First-principles data

With GGA-PBEsol, we obtain for OTi4Zn2 (#12) a shear modulus of 72 GPa and a Young's modulus of 186 GPa.
With r2SCAN+rVV10, we obtain for Ti3Re2Ag (P4/mmm) a shear modulus of 65 GPa and a Young's modulus of 174 GPa.
Calculations on Co2K6O7 (#14) with r2SCAN+U yield a shear modulus of 19 GPa and a Young's modulus of 49 GPa.
Calculations on CuMg2Nb2O8 (#15) with r²SCAN yield a shear modulus of 62 GPa and a Young's modulus of 163 GPa.
Calculations on layered antiperovskite Br3Li7O2 (#139) with r²SCAN yield a shear modulus of 28 GPa and a Young's modulus of 68 GPa.
With DFT-LDA, we obtain for Al3CuEr3Si2 (#189) a shear modulus of 69 GPa and a Young's modulus of 170 GPa.
Calculations on In2Rb3Sb3 (#63) with r²SCAN yield a shear modulus of 11 GPa and a Young's modulus of 28 GPa.
Calculations on AlLa2S (#63) with r²SCAN yield a shear modulus of 21 GPa and a Young's modulus of 56 GPa.
Calculations on thallium gallium telluride (#140) with r2SCAN+rVV10 yield a shear modulus of 17 GPa and a Young's modulus of 43 GPa.
With r2SCAN+rVV10, we obtain for D024 HfPd3 a shear modulus of 95 GPa and a Young's modulus of 247 GPa.
With r2SCAN+rVV10, we obtain for BiHgO3 (#146) a shear modulus of 21 GPa and a Young's modulus of 59 GPa.
Calculations on Sr3AlGe2 (C2/m) with r²SCAN yield a shear modulus of 17 GPa and a Young's modulus of 42 GPa.
Calculations on Al4C5Ti2 (#166) with r²SCAN yield a shear modulus of 132 GPa and a Young's modulus of 325 GPa.
Calculations on Hf4InN2 (Cmcm) with r²SCAN yield a shear modulus of 94 GPa and a Young's modulus of 240 GPa.
Calculations on LaMgHg (P-62m) with r2SCAN+rVV10 yield a shear modulus of 23 GPa and a Young's modulus of 61 GPa.
With r2SCAN+rVV10, we obtain for BiFPbSe2 (#129) a shear modulus of 22 GPa and a Young's modulus of 57 GPa.
Calculations on C48Mg31Nb (#8) with r²SCAN yield a shear modulus of 69 GPa and a Young's modulus of 174 GPa.
With r2SCAN+rVV10, we obtain for Ag2GeMgSe4 (#82) a shear modulus of 12 GPa and a Young's modulus of 34 GPa.
With r²SCAN, we obtain for Ba2Rh2Sn (C2/c) a shear modulus of 19 GPa and a Young's modulus of 52 GPa.
Calculations on Ca5VO6 (C2/m) with r²SCAN yield a shear modulus of 85 GPa and a Young's modulus of 208 GPa.
With r2SCAN+rVV10, we obtain for CsInTe (Pnma) a shear modulus of 8 GPa and a Young's modulus of 20 GPa.
With r²SCAN, we obtain for Hf5N4 (#164) a shear modulus of 151 GPa and a Young's modulus of 376 GPa.
Calculations on CSc3Si (#221) with r²SCAN yield a shear modulus of 94 GPa and a Young's modulus of 222 GPa.
Calculations on pyrite-type platinum diphosphide (#205) with r²SCAN yield a shear modulus of 133 GPa and a Young's modulus of 324 GPa.